According to RPA@r2SCAN, the molybdenum tungsten carbide Mo₃WC₄ [Cm] (remark: doubtful: it includes the strain energy of another functional's geometry) has a mixing energy relative to WC and MoC in the Cmcm structure of 2.766 meV/atom.